Computed values

- β-Si₃N₄(0001) with 6.0 OH/nm² and 6.0 NH/nm², band of the N-H stretch of hydrogen-bonded NH bonded to two Si (2 modes per cell) at the reacting site before the step O-H* + HfCl4 → O-HfCl3* + HCl, in-plane cell area of 1.5 nm²: HSE06-D3(BJ) (remark: such values missed their lab check in r2SCAN+rVV10) harmonic wavenumber (intensity-weighted mean) 3459 cm-1
- Q³ α-cristobalite SiO₂(101) surface (4.9 SiOH nm⁻²), band of the bend of OH bonded to Hf and Si (the higher in wavenumber of 2 such; one mode per cell) at the reacting site after the step O-Hf(C5H5)(OH)2* + H2O → O-Hf(OH)3* + CpH (earlier: HfCp(NMe2)3 binds at O-H and loses NMe2 as HNMe2, then H2O replaces the grafted group's NMe2 with OH, releasing HNMe2 (twice)), in-plane cell area of 1.6 nm²: rev-vdW-DF2 (remark: such values missed their lab check in r2SCAN+rVV10; the product may have lower forms) harmonic wavenumber 1086 cm-1
- OH-terminated monoclinic HfO₂(001) (7.6 bridging OH nm⁻²), band of the bend of OH bonded to two Hf (the highest in wavenumber of 3 such; 4 modes per cell), in-plane cell area of 1.1 nm²: HSE06-D3(BJ) (remark: such values missed their lab check in r2SCAN+rVV10) harmonic wavenumber (intensity-weighted mean) 1103 cm-1
- amorphous InGaZnO4 with 6.9 OH per nm², band of the C-C stretch of CH3 bonded to C (mixed with the rock of CH3 bonded to C; the lower in wavenumber of 2 such; 2 modes per cell) at the reacting site after the step O-H* + Si(OEt)4 → O-Si(OEt)3* + EtOH, 1.2 nm² cell: GGA-PBEsol (remark: such values missed their lab check in r2SCAN+rVV10; one small patch, and a learned potential made the glass; the product may have lower forms) harmonic wavenumber (intensity-weighted mean) 915 cm-1